First-principles data

- orthorhombic Sn$_2$AgNi$_2$Pd (Cmmm), (100) biaxial strain, ε = +2.4%: DFT (PBEsol) lowest zone-centre optic mode frequency (negative when imaginary) 24.23 cm-1
- cubic WN (Pm$\bar{3}$m): SCAN average DOS within approximately ±0.2 eV of the Fermi level 0.248 states/eV per atom
- tetragonal Al$_5$LaY$_4$ (P4/mmm): DFT-LDA average DOS within approximately ±0.2 eV of the Fermi level 0.375 states/eV per atom
- tetragonal HgMgS$_2$ (P$\bar{4}$m2), -3% axial strain along [100] at fixed cross-section: DFT (PBEsol) (remark: without LO-TO splitting) highest phonon wavenumber at q = 0 (without LO–TO splitting) 366 cm-1
- monoclinic Sn$_2$Pb$_4$S$_2$TeSe$_3$ (C2): HSE06 hybrid DFT (remark: doubtful: the cell and its end members may not have kept one structure) Pb$_2$SnSSe$_2$–Pb$_2$SnSTe$_2$ mixing energy (Imm2 endmembers as reference) 6.523 meV atom⁻¹
- hexagonal GaTlSSe (P6$_3$mc): rVV10 K$_0$ 29 GPa
- trigonal ScKS$_2$ (P$\bar{3}$m1): LC-ωPBE calculated VBM–CBM gap 7.83 eV
- monoclinic Ir$_3$RuNi$_2$Sc$_6$ (C2/m): r2SCAN meta-GGA calculated VBM–CBM gap 0.00 eV